Computed values

compound & space group & system & method & remark & result \\
\hline
rhombohedral Ir-Co compound IrCo6 & R-3 & - & DFT-PBEsol & - & N(E) within ~0.2 eV of E_F 1.477 states/eV per atom; spin polarization near E_F -30.13 %; max. atomic spin moment m_s 1.515 μB \\
tetragonal Ta-V compound Ta2V(110) slab & I4/mmm & film thickness 4.5 Å & DFT-PBEsol & - & N(E) within ~0.2 eV of E_F 1.565 states/eV per atom \\
α-Sn & - & - & PBEsol+D3 & doubtful & N(E) within ~0.2 eV of E_F 0.067 states/eV per atom \\
tetragonal MnNiO2 (manganese nickel oxide) & P4/mmm & (110) slab, film thickness 6.5 Å & DFT-PBE & not the ground state; doubtful & N(E) within ~0.2 eV of E_F 0.346 states/eV per atom; spin polarization near E_F -9.16 % \\
CoCu & C2/m & (100) surface, 4.0 Å film & DFT-PBEsol & - & N(E) within ~0.2 eV of E_F 0.936 states/eV per atom; spin polarization near E_F -63.84 %; max. atomic spin moment m_s 1.652 μB \\
MoNi & P4/mmm & (110) surface, 9.2 Å film & DFT-PBEsol & - & N(E) within ~0.2 eV of E_F 1.021 states/eV per atom \\
rhombohedral TiKPBr & R3m & - & DFT-PBEsol & - & N(E) within ~0.2 eV of E_F 0.502 states/eV per atom; ⟨v_F⟩ 0.967 10⁵ m/s; spin polarization near E_F 90.88 %; max. atomic spin moment m_s 0.670 μB \\
TiTa2W3 & P2/m & (100) surface, 8.4 Å film & DFT-PBEsol & - & N(E) within ~0.2 eV of E_F 1.137 states/eV per atom \\